Simulation summary

| Formula | Space group | Theory | max. long-lived d moment (PM state) [Bohr magnetons] | Largest instantaneous d-shell magnetic moment [Bohr magnetons] |
|---|---|---|---|---|
| FeSnF6 | R-3 | PBEsol+DMFT | 3.911 | 3.923 |
| Ge2LaMnPd | No. 22 | PBEsol+DMFT | 3.336 | 3.526 |